According to PET-OMAD-S (machine-learned potential), monoclinic InHfC2 (P2/m) has a volume of 12.9 Å3/atom.
According to PBE, the (001) face of monoclinic Sn4Ni3 (C2/m) (10.2 Å thick) has a specific surface energy of 0.85 J/m².